First-principles data

Q: What does r2SCAN+rVV10 give for the reaction O-H* + Ru(tmm)(CO)3 → O-Ru(CO)3(tmm·H)* (Ru(tmm)(CO)3 = tricarbonyl(trimethylenemethane)ruthenium) at a full inhibitor layer of aniline (bound by aniline → C6H6N* + H*; 1.4 per nm²) on SiO$_2$ (amorphous, dried, strained exposed Si, 1.4 free OH/nm²) (in-plane cell area 1.45 nm²) (remark: an unconfirmed saddle; one patch of a glass that a learned potential made; the slab has a lower form)?
A: The net Bader charge of the reacting O atom at the TS is -1.48 e, the net Bader charge of the reacting H atom at the TS is 0.60 e, the net Bader charge of the reacting Ru atom at the TS is 0.94 e and the net Bader charge of the reacting C atom at the TS is -0.17 e.